Ti3GeN2 (space group P63/mmc), (10-12) surface by r2SCAN → γ_surf 1.8 J/m²
AlB2-type TiB2 (space group P6/mmm), interstitial O by r2SCAN → binding energy of a single interstitial O atom -2.26 eV, excess volume of the cell with one added O atom over the pristine cell 11.2 Å^3, ΔM_tot of the cell on adding one O atom 0.00 μB
Y3WO7 (space group Cmcm) by r2SCAN+U → bulk modulus B 163 GPa
Ti2NbN4 (space group Cmmm, #65), (2 0 1)-oriented surface by PBEsol → vacuum work function 4.1 eV
Sr5PtSe4 (space group R-3m), neutral Se vacancy by r2SCAN+rVV10 → change in net spin moment caused by a single vacancy 0.56 μB
CeZnMoO6 (space group P21212, #18), (0 0 1)-oriented surface, slab: large by the study of adsorption in HSE06+D4 (starting from r2SCAN's structures) → ΔE_ads(OH) at the HSE06-D4 level 2.29 eV
ZnInSnN3 (space group Pnnm, #58), interstitial Cu by r2SCAN (remark: may include the filling of a band) → binding energy of a single interstitial Cu atom -1.85 eV
Ag4SiO4 (silver orthosilicate) (space group P42/n, #86) by r2SCAN (remark: no self-trapped carrier was found) → self-trapping energy of the hole polaron 0.00 eV